First-principles data

Formula	Space group	Theory	Result
hexagonal Sc3Pd5Ag intermetallic	P63/mcm	r2SCAN	imaginary part of the interband dielectric function at 3 eV 15; imaginary part of the interband dielectric function at 5 eV 8.7
tetragonal strontium iridium tin germanide (SrIrSn2Ge)	I4mm	r2SCAN	average atomic basin volume of strontium from Bader analysis 19.5 Å³; average atomic basin volume of iridium from Bader analysis 27.5 Å³; average atomic basin volume of tin from Bader analysis 24.3 Å³; average atomic basin volume of germanium from Bader analysis 23.9 Å³